First-principles data

| Formula | Symmetry | Case | Functional | Ground-state q_Bader(O) [e] | O Bader charge variation ΔQ with respect to the perfect lattice [e] |
|---|---|---|---|---|---|
| monoclinic zirconia | P2_1/c | Hf–La defect pair (Hf_{Zr}–La_{Zr}), charge -1, atom: O with 2 Zr at 1.98 to 2.09 Å and 1 La at 2.26 Å, 2.3 Å from the defect | r²SCAN | -1.29 | 0.01 |